DFT results

r²SCAN gives a Ga atom (neighbours O at 1.82, 1.85, 1.91 and 2.04 Å; nearest metal Ga at 2.98 Å; 4.96 Å from the defect) at an O vacancy holding one H (charge 0; as H on metal; the missing O was bonded to 3 Ga; nearest metals Ga at 1.9 Å, Ga at 1.9 Å, Ga at 2.5 Å, Ga at 3.3 Å and Ga at 3.5 Å) in amorphous In-Ga oxide (In:Ga = 1:5) (remark: not checked against measurements; a learned potential made the glass; this method's Ga and In couplings were 30 to 70% too small in two measured radicals; the isotropic part lacks core polarization; this form is never the stable one in HSE06) a Fermi contact term of the ⁶⁹Ga nucleus of 243 MHz, a ⁶⁹Ga hyperfine tensor eigenvalue closest to zero of 220 MHz, an intermediate-magnitude ⁶⁹Ga A-tensor principal component of 222 MHz and a principal ⁶⁹Ga HFCC (largest in magnitude) of 288 MHz.